Computed values

We ran HSE06 on r2SCAN geometries on a Ga atom (bonded to 4 O at 1.83 to 1.93 Å) in underdense amorphous InGaZnO4 of density 5.53 g/cm³ (pristine structure from quench run 4) (remark: such values missed their lab check; a learned potential made the glass) and found that its ⁷¹Ga quadrupole coupling constant (C_Q) is 21.3 MHz.